Simulation summary

AlSb, Zn in an interstitial position
functional: HSE06
remark: a lower state may be missing; this method missed its lab check
lowest stable charge state: 0.00 e

Si, substitutional H
functional: HSE06
remark: a charge may not be stable; this method missed its lab check
lowest stable charge state: -2 e

YAG (Al5O12Y3), Ta substitutional on Y
functional: HSE06
remark: the carriers may be the host's own; a charge may not be stable
lowest stable charge state: -1 e

Al3N4Y (Cm, No. 8), Mo substitutional on Y, ordered phase of the alloy
functional: HSE06
remark: a charge may not be stable
lowest stable charge state: -1 e

C (Fd-3m, No. 227), P in an interstitial position
functional: DD-RSH-CAM
remark: a lower state may be missing; a further charge may be stable; this method missed its lab check
lowest stable charge state: -1 e

InAl7N8 (Cm), Sb on In's site, an ordered alloy
functional: DD-RSH-CAM
remark: a charge may not be stable
lowest stable charge state: -1 e

ferroelectric LiNbO3, La substitutional on Li
functional: DD-RSH-CAM
remark: a further charge may be stable
lowest stable charge state: 0.00 e

zincblende GeSi, Ba substitutional on Si
functional: r²SCAN with HSE06 band edges
remark: a further charge may be stable; a charge may not be stable
lowest stable charge state: -2 e

hexagonal GeO2, Ru in an interstitial position
functional: HSE06
remark: a lower state may be missing; a further charge may be stable; this method missed its lab check
lowest stable charge state: 0.00 e

corundum (Al2O3), Ag in an interstitial position
functional: HSE06
remark: a lower state may be missing; this method missed its lab check
lowest stable charge state: -1 e

Aurivillius-phase Bi2O9SrTa2 (Cmc21, No. 36), Ga substitutional on Bi
functional: HSE06
remark: a further charge may be stable; a charge may not be stable; a lower state may be missing
lowest stable charge state: -2 e

wurtzite BeO, La substitutional on Be
functional: r²SCAN with HSE06 band edges
remark: a further charge may be stable; this method missed its lab check
lowest stable charge state: 0.00 e